A C-on-Si antisite neighboring a Si vacancy defect in 4H-SiC (4H polytype, charge -3, spin 1/2, on the hexagonal site of Si and the quasi-cubic site of Si, about Cs symmetry, nucleus: C with 4 Si at 1.87 to 1.91 Å, 2.91 Å from the atom with the most spin, mean of 2 alike) was studied in DD-PBE0 on HSE06 geometries, where its A_iso(¹³C) equals 21.8 MHz, its axial component b of the carbon-13 hyperfine tensor (A∥ = a + 2b) equals 3.47 MHz and its Voronoi atomic spin population ρ equals 0.033 electrons.
A vacancy neighboring a H interstitial in cubic diamond (C) (charge -2, spin 1/2, about Cs symmetry, nucleus: C with 4 C at 1.48 to 1.55 Å, 1.48 Å from the atom with the most spin, mean of 2 alike, the lower in isotropic coupling's size of 2 such) was studied in DD-PBE0 on HSE06 geometries, where its A_iso(¹³C) equals -13.3 MHz, its axial component b of the carbon-13 hyperfine tensor (A∥ = a + 2b) equals 0.90 MHz and its Voronoi atomic spin population ρ equals -0.003 electrons.
C substituting for Al neighboring an Al vacancy defect in alpha-Al2O3 (charge -1, spin 1/2, about C1 symmetry, nucleus: C with 3 O at 1.28 to 1.29 Å, part of the defect, 2.88 Å from the atom with the most spin) was studied in r2SCAN on HSE06 geometries (remark: in a test radical the isotropic part was over 25% off the all-electron value), where its A_iso(¹³C) equals -0.05 MHz and its axial component b of the carbon-13 hyperfine tensor (A∥ = a + 2b) equals 0.57 MHz.